two-step iridium thermal ALD on an Ir(111) substrate with an Ir(hfacac)(CO)₂–B₂H₆ pulse sequence, doses: 10 Pa for 2 s then 100 Pa for 10 s, with 5 s purges, hfac: hexafluoroacetylacetonate; a mean-field microkinetic model on r²SCAN+rVV10//rev-vdW-DF2 (worse than guessing on published processes) (remark: this model missed its lab check; the model has no sink for the precursor's carbon, so any that stays limits growth; saturation is unsure, as dense layers rebuild the surface; no growth of Ir, with solid B6O favoured; that may be false, as this functional puts deposition too far uphill); net Ir gain per ALD cycle at a substrate temperature of 100 °C 0.00 atoms/nm²; net Ir gain per ALD cycle at a substrate temperature of 200 °C 0.00 atoms/nm²; net Ir gain per ALD cycle at a substrate temperature of 300 °C 0.00 atoms/nm²